amorphous InGaZnO4, O atom (bonded to 1 In and 2 Ga; to 1 In, 2 Ga and 1 Zn without the defect; 3.65 Å from the defect) at an O vacancy (charge +2; the missing O was bonded to 1 In and 3 Zn; nearest metals Zn at 2.2 Å, In at 2.2 Å, Zn at 2.4 Å, Zn at 2.5 Å and Zn at 3.3 Å) by HSE06 on r2SCAN geometries (remark: such values missed their lab check; a learned potential made the glass) → ¹⁷O quadrupole coupling constant (C_Q) 5.06 MHz